Computed values

[DFT (LDA)] rhombohedral Cs1 I6 K1 La1 Rb1 (R3, #146) (remark: doubtful: it includes the strain energy of another functional's geometry): energy of mixing from CsRb2LaI6 and CsK2LaI6 in the R3 structure = -1.187 meV/atom